Simulation summary

| Crystal | Space group | Case | Method | Result |
|---|---|---|---|---|
| HfTeO5 | C2/c | - | r²SCAN | calculated least direct gap 2.94 eV |
| Pd2Cu3 | P4/mmm | neutral V(Pd), palladium chemical potential at its upper limit | r²SCAN | formation energy 1.30 eV |
| BiInS2(100) | Cmcm | - | r2SCAN+rVV10 | surface energy 0.31 J/m2 |
| Ni3Pt4Ga(114) | I4/mmm | - | r²SCAN | work function 4.99 eV |
| α-Y2Si2O7 | - | - | HSE06 | calculated least direct gap 6.68 eV; calculated band gap with spin-orbit coupling 6.54 eV |
| InSI | Pmmn | - | r2SCAN+rVV10 | exfoliation energy 13.3 meV/Å² |
| AgBiCl4 | P2/c | - | r²SCAN | formation energy -0.99 eV/atom |
| ZrAsS | P4/nmm | - | r2SCAN+rVV10 | density 6.02 g/cm³; energy above competing phases 124 meV/atom; cohesive energy 5.36 eV/atom; states at Fermi level 0.40 per eV per atom |